Calculated properties

[DFT-r2SCAN] CrSbS in P213: ΔHf = -0.5 eV atom⁻¹
[PET-OMat] UPt2GaSi in P4/nmm, temperature: 1200: average coefficient of linear thermal expansion between 300 K and 1200 K from MD simulations using a universal machine-learning potential = 16.9 ppm/°C, axial CTE anisotropy α_max − α_min (300–1200 K, universal MLIP MD) = 59.1 ppm/°C
[DFT-PBE] Sc2Pt2SnTe in I-42d: ΔHf = -1.1 eV atom⁻¹
[DFT-PBE] Ti6IrSb in Pm-3: volumetric mass density = 7.47 g/cm^3, energy relative to competing phases = 6 meV atom⁻¹, atomisation energy per atom = 5.69 eV atom⁻¹, DOS at the Fermi level = 1.25 per eV per atom
[r²SCAN+rVV10] NiCoFe2Se8 in P2/m: cell volume per atom = 17 A^3/atom
[r²SCAN0] kyanite (Al2SiO5): calculated minimum direct energy gap = 9.38 eV, volumetric mass density = 3.74 g/cm^3, energy relative to competing phases = -5 meV atom⁻¹ [measured: band gap = 9.4 eV (kyanite, 300 K, normal-incidence specular reflectance), density = 3.62 g/cm³ (kyanite, single crystal)]
[DFT-PBE] Li2Y3Mn2Te8 in R-3m: cell volume per atom = 32 A^3/atom
[DFT-r2SCAN] LaNiAsO in P4/nmm: cell volume per atom = 17 A^3/atom